Computed values

alpha-pentatantalum trisilicide by B3LYP → heat of formation -0.53 eV atom⁻¹; vs measured: formation enthalpy -76 kcal/mol (298 K)
tetragonal trinickel phosphide by revPBE → G (polycrystalline average) 54.4 GPa, isotropic modulus of elasticity E 149 GPa, isotropic Poisson's ratio 0.370, elastic constant C11 246 GPa, elastic constant C12 169 GPa, elastic constant C13 156 GPa
farringtonite tribasic magnesium phosphate (P2₁/c, #14) by PET-MAD (a learned potential that was trained on r2SCAN), at its own relaxed structure and not DFT's → heat of formation -2.86 eV atom⁻¹; vs measured: formation enthalpy -3780.7 kJ/mol (298 K)
Tl₂Hg₃S₄ (C2/c, #15) by DFT-PBE (remark: it relaxed far from the starting structure) → heat of formation -0.23 eV atom⁻¹